| Crystal | Symmetry | System | Method | Remark | Result |
|---|---|---|---|---|---|
| BaSrTe2 | No. 166 | neutral Cu interstitial (Cu_i), 28-atom host supercell, chemical potentials taken from the elemental phases | r2SCAN | doubtful | defect formation energy 1.77 eV |
| ErFe2Si2 | No. 139 | (100) facet, 5.8-Å-thick slab | PBEsol+DMFT | - | largest lasting moment of a d shell in the paramagnet 1.205 μB; largest instantaneous moment of a d shell 1.976 μB; mass enhancement of the quasiparticles 2.403 |
| In4Ga2N5As | No. 1 | Pb atom occupying a Ga lattice site (Pb_Ga) (4-fold site), 1 out of 4 | r2SCAN | - | lattice constant a 3.444 Å; lattice constant b 5.978 Å; lattice constant c 10.06 Å; mean distance from the doped site to its 4 nearest neighbours 2.572 Å; change in volume per atom 7.311 % |
| silicon disulfide (SiS2) | No. 14 | Bi atom occupying a Si lattice site (Bi_Si), 1 out of 12 | r2SCAN+D3(BJ) | - | substitution energy 2.86 eV |
| Sr2Au3Ga6 | No. 157 | neutral missing Ga atom (v_Ga) (3-fold site), 33 atoms/cell | HSE06 | - | density of states within about 0.4 eV of the Fermi level 0.338 states/eV per atom |
| Pd4P | No. 88 | (001) facet, 8.3-Å-thick slab | PBEsol | - | work function 4.65 eV |
| GaAlPSb | No. 8 | (010) facet, 8.2-Å-thick slab | r2SCAN | - | electron affinity 3.74 eV |
| YScNb2O8 | C2 | Cl substituting for O (site 4 of 4), 1 in 16 | PBEsol | - | net spin moment of the cell 1 μB; largest spin moment on one atom 0.378 μB |